GeSiC₂ (No. 115) by PBEsol on HSE06 bands+SOC (remark: doubtful) => longitudinal hole mobility μ_h (along the stress, T = 300 K) 368.6 cm² V⁻¹ s⁻¹, mean hole mobility transverse to the applied stress at room temperature 379.1 cm² V⁻¹ s⁻¹
wurtzite BP, uniaxial strain ∥ [0001]: +1% by PBEsol on HSE06 bands+SOC => longitudinal hole mobility μ_h (along the stress, T = 300 K) 1590 cm² V⁻¹ s⁻¹; vs lab value: unstrained BP (sphalerite, low-temperature, F-43m): hole mobility 70 cm²/(V s) (298 K)